An O atom (neighbours Ga at 1.90 Å (which has 4 O), In at 2.05 Å (5 O), In at 2.16 Å (5 O); 2.36 Å from the defect) at interstitial H (charge -1; as H on metal; nearest metals Ga at 1.7 Å, In at 1.9 Å, Ga at 2.9 Å, Ga at 3.0 Å and In at 3.5 Å) in amorphous indium-gallium oxide (1:1 In:Ga) was studied in HSE06 on r²SCAN geometries (remark: such values missed their lab check; a learned potential made the glass; usually not the lowest form at this charge), where its oxygen-17 quadrupolar coupling C_Q equals 5.02 MHz and its quadrupolar asymmetry parameter η_Q equals 0.27.